Computed values

Calculations on Ti substituting for Nb (site 2 of 2) in LaYNb2O8 (C2) (1 in 4) with DFT-r2SCAN (remark: doubtful: it includes the strain energy of another functional's geometry) yield a ΔE<sub>sub</sub> of 1.46 eV. With PET-OMat-S (machine-learned potential), we obtain for La<sub>3</sub>O<sub>6</sub>V (P-62m) a volume of 20.4 A^3/atom. With PBEsol+D3, we obtain for the (100) H<sub>2</sub>KN surface (P4<sub>2</sub>/ncm) (7.4 Å thick) an ionisation energy of 3.17 eV. Calculations on the (100) NbO<sub>5</sub>Ta surface (Pmn2<sub>1</sub>) (7.7 Å thick) with DFT-PBE yield a calculated bandgap energy of 2.50 eV.